Computed values

Compound; Space group; Theory; Average volume per atom [Å3/atom]
Cu2V; I4/mmm, tetragonal; r²SCAN; 12.0
Mg5Au4Ge; P4/mmm; r²SCAN; 17.8